r2SCAN meta-GGA predicts that K4ZrTiO6 (Cm, #8) has a formation energy per atom of -2.66 eV atom⁻¹.